We ran DFT-HSE06 on a statistically disordered mixed crystal of Zn0.875Mg0.125GeO3 (R-3, no. 148) and found that its calculated energy gap is 4.56 eV.

We ran r²SCAN+rVV10 on In2GaPaBr8 (P2/m) and found that its calculated energy gap is 0.61 eV.

We ran DFT-HSE06 on a statistically disordered mixed crystal of CaV0.5Al1.5O4 (Pnma, no. 62) and found that its calculated energy gap is 3.08 eV.

When a statistically disordered mixed crystal of GaTe0.114S0.886 (P63/mmc, no. 194) is calculated with DFT-HSE06 (remark: The cell didn't keep the structure that is given, since the atoms of one kind of site moved 0.13 Å together, so its values are those of a distorted form), the calculated energy gap is 2.25 eV.

When a random alloy of InP0.889Sb0.111 (F-43m) is calculated with DFT-HSE06, the calculated energy gap is 1.15 eV.

We ran DFT-r2SCAN on CoNb3S6 (P6322, no. 182) and found that its calculated energy gap is 0.00 eV. Experimentally, it has a band gap of 0 eV (metallic, no gap).

We ran DFT-HSE06 on a random alloy of GaP0.893As0.107 (P63mc) and found that its calculated energy gap is 2.08 eV.

We ran DFT-r2SCAN on BaTi2As2O (P4/mmm, no. 123) and found that its calculated energy gap is 0.00 eV.

When a statistically disordered mixed crystal of Y0.25Gd0.75TiO3 (Pnma, no. 62) is calculated with DFT-HSE06, the calculated energy gap is 2.09 eV.

When a statistically disordered mixed crystal of SnSe1.481Te0.519 (P-3m1, no. 164) is calculated with DFT-HSE06, the calculated energy gap is 0.73 eV.

We ran r²SCAN+rVV10 on iron thiogallate (P-3m1, no. 164) and found that its calculated energy gap is 0.65 eV.

We ran DFT-HSE06 on a statistically disordered mixed crystal of Ba1.786Sr0.214In2O5 (Ima2, no. 46) and found that its calculated energy gap is 2.21 eV.

When a random alloy of Cu2ZnSn0.625Ge0.375S4 (I-4) is calculated with DFT-HSE06, the calculated energy gap is 1.49 eV.

We ran DFT-HSE06 on a random alloy of Nb1.875Fe0.125O5 (C2/c) and found that its calculated energy gap is 2.39 eV.

We ran DFT-HSE06 on a random alloy of Ga0.255Al0.745As (F-43m) and found that its calculated energy gap is 2.08 eV.

When a statistically disordered mixed crystal of Pb0.756Sr0.244Se (Fm-3m, no. 225) is calculated with DFT-HSE06, the calculated energy gap is 1.60 eV.